We ran DFT (PBEsol) on tetragonal AuPdNi2 in #119 and found that its N(E) within ~0.2 eV of EF is 1.566 states/eV per atom, its mean carrier speed at the Fermi energy is 2.251 10⁵ m/s, its spin polarisation near the Fermi level is -75.64 %, its highest spin moment of any atom is 0.623 μ_B, its free-carrier plasma energy averaged over all directions is 5.386 eV and its in-plane Drude plasma frequency is 5.450 eV.
We ran DFT (PBEsol) on cubic PtIn2 in #225 and found that its N(E) within ~0.2 eV of EF is 0.375 states/eV per atom and its mean carrier speed at the Fermi energy is 11.50 10⁵ m/s.
We ran DFT (PBE) on Mn2SbBi in P-6m2 and found that its N(E) within ~0.2 eV of EF is 0.538 states/eV per atom, its mean carrier speed at the Fermi energy is 4.959 10⁵ m/s, its spin polarisation near the Fermi level is 0.78 % and its highest spin moment of any atom is 3.419 μ_B.
When tetragonal LaNi2SnPb in #107 is calculated with DFT-LDA, the N(E) within ~0.2 eV of EF is 0.819 states/eV per atom.
When trigonal Zr2S2SeTe in #156 is calculated with DFT-LDA, the N(E) within ~0.2 eV of EF is 0.240 states/eV per atom.
We ran DFT (PBE) on monoclinic Hf2ZrTi2N5 in #8 ((010) plane strained biaxially by -2.4%) and found that its N(E) within ~0.2 eV of EF is 0.385 states/eV per atom and its mean in-plane normal stress in the tension-positive convention is -16.62 GPa.
We ran DFT (PBEsol) on tetragonal Na3Ag2 in #123 (+4.5% shear, axes [100] and [001]) and found that its N(E) within ~0.2 eV of EF is 0.282 states/eV per atom, its strain energy is 1.753 meV atom⁻¹ and its shearing stress (τ) is 0.522 GPa.
When trigonal TaSn2S3Se3 in #156 (at a pressure of 0.5 GPa) is calculated with DFT-LDA, the N(E) within ~0.2 eV of EF is 0.231 states/eV per atom.
When tetragonal BaRu2SnO6 in #123 (at a pressure of 8 GPa) is calculated with DFT (PBE) (remark: doubtful: the k-mesh, or the interpolation on it, may be too coarse), the N(E) within ~0.2 eV of EF is 0.721 states/eV per atom.
We ran DFT (PBE) on trigonal Mg2HfZrSi2 in #164 and found that its N(E) within ~0.2 eV of EF is 0.654 states/eV per atom.
When monoclinic HfTi3Si4 in #6 ((001) plane strained biaxially by -2%) is calculated with DFT (PBEsol), the N(E) within ~0.2 eV of EF is 0.299 states/eV per atom, the strain energy is 11.35 meV atom⁻¹ and the mean in-plane normal stress in the tension-positive convention is -6.059 GPa.
We ran DFT (PBE) on tetragonal BaCuCoAs2 in #119 ((001) plane strained biaxially by -2%) and found that its N(E) within ~0.2 eV of EF is 0.850 states/eV per atom, its spin polarisation near the Fermi level is -19.61 %, its highest spin moment of any atom is 0.650 μ_B, its strain energy is 4.258 meV atom⁻¹ and its mean in-plane normal stress in the tension-positive convention is -1.505 GPa.
When Mg2SnPBr3 in P4/mmm is calculated with DFT-LDA, the N(E) within ~0.2 eV of EF is 0.146 states/eV per atom.
We ran DFT (PBE) on hexagonal Hf3Ru2 in #176 (remark: doubtful) and found that its N(E) within ~0.2 eV of EF is 0.775 states/eV per atom.
We ran LAK on hexagonal KSn2SbF2 in #187 (at a pressure of 2 GPa) and found that its N(E) within ~0.2 eV of EF is 0.117 states/eV per atom.
We ran revPBE on B2 PtMn in #221 (remark: not the ground state) and found that its N(E) within ~0.2 eV of EF is 0.529 states/eV per atom, its mean carrier speed at the Fermi energy is 6.358 10⁵ m/s, its spin polarisation near the Fermi level is -38.84 % and its highest spin moment of any atom is 4.041 μ_B. Measurements on PtMn (P4/mmm) find an ordered moment of 4.3 μB (for Mn, atomically ordered).
We ran DFT (PBE) on trigonal GeWS3Se in #156 (at a pressure of 3 GPa) and found that its N(E) within ~0.2 eV of EF is 0.321 states/eV per atom.
When hexagonal TaNb3C4 in #187 ((0001) plane strained biaxially by +0.8%) is calculated with r2SCAN meta-GGA (remark: doubtful), the N(E) within ~0.2 eV of EF is 0.422 states/eV per atom.
When orthorhombic Cd2Mg2S3Te in #47 (at a pressure of 8 GPa) is calculated with AM05, the N(E) within ~0.2 eV of EF is 0.075 states/eV per atom.
When hexagonal tin(II) sulfide in #186 is calculated with LDA (VWN), the N(E) within ~0.2 eV of EF is 0.085 states/eV per atom.
We ran DFT (PBEsol) on CsCl-type AlPd (-0.8% uniaxial strain parallel to [110]) and found that its N(E) within ~0.2 eV of EF is 0.315 states/eV per atom, its strain energy is 0.299 meV atom⁻¹ and its applied uniaxial stress (σ > 0 for tension) is -0.985 GPa.
We ran PBE+D3 on Ag2CdGeO4 in P-3m1 and found that its N(E) within ~0.2 eV of EF is 0.337 states/eV per atom.
We ran PBE+SOC on fluorite-type PtSn2 ((001) plane strained biaxially by -1.6%) and found that its N(E) within ~0.2 eV of EF is 0.338 states/eV per atom and its mean carrier speed at the Fermi energy is 8.362 10⁵ m/s.
We ran DFT (PBE) on tetragonal NiCu3Al4 in #123 and found that its N(E) within ~0.2 eV of EF is 0.228 states/eV per atom.
We ran DFT (PBEsol) on KLaRu2O6 in P4/mmm (+1.2% shear strain between [110] and [001]) and found that its N(E) within ~0.2 eV of EF is 0.684 states/eV per atom, its spin polarisation near the Fermi level is 7.21 %, its strain energy is 0.375 meV atom⁻¹ and its shearing stress (τ) is 0.840 GPa.
We ran DFT (PBEsol) on monoclinic W2NbGeSi5 in #8 and found that its N(E) within ~0.2 eV of EF is 0.268 states/eV per atom.
When trigonal HgGeBi2 in #156 is calculated with DFT (PBE), the N(E) within ~0.2 eV of EF is 0.476 states/eV per atom and the mean carrier speed at the Fermi energy is 4.491 10⁵ m/s.
When InGaNAs in Cm is calculated with r2SCAN+D3(BJ) (remark: doubtful), the N(E) within ~0.2 eV of EF is 0.328 states/eV per atom.
We ran DFT (PBE) on Cu2AuSn in F-43m and found that its N(E) within ~0.2 eV of EF is 0.249 states/eV per atom, its mean carrier speed at the Fermi energy is 10.32 10⁵ m/s, its elastic tensor component C11 is 90.80 GPa, its elastic tensor component C12 is 106.4 GPa and its elastic tensor component C44 is 25.53 GPa.
When CuAlO2 in P4/mmm is calculated with DFT-LDA, the N(E) within ~0.2 eV of EF is 0.248 states/eV per atom and the mean carrier speed at the Fermi energy is 1.806 10⁵ m/s.
We ran r2SCAN meta-GGA on trigonal Pt2SSe3 in #156 (remark: doubtful) and found that its N(E) within ~0.2 eV of EF is 0.152 states/eV per atom.
We ran DFT (PBE) on monoclinic Ag3In4Sn in #6 (+2% uniaxial strain parallel to [001]) and found that its N(E) within ~0.2 eV of EF is 0.366 states/eV per atom.